gaseous IrOF2, name: difluorooxoiridium; binary-encounter-Bethe (BEB) theory on Hartree-Fock orbitals with an ωB97M-V threshold (remark: not checked against measurements; Hartree-Fock's electronic state may differ from DFT's); total electron ionization cross section at 100 eV: 7.36 Å²; total electron ionization cross section at 200 eV: 6.67 Å²; total electron ionization cross section at 500 eV: 4.37 Å²; total electron ionization cross section at 1000 eV: 2.78 Å²